| crystal | symmetry | method | magnetic moment per atom [Bohr magnetons per atom] |
|---|---|---|---|
| PdPt2Tl3 | Cmmm | r²SCAN+rVV10 | 0.0 |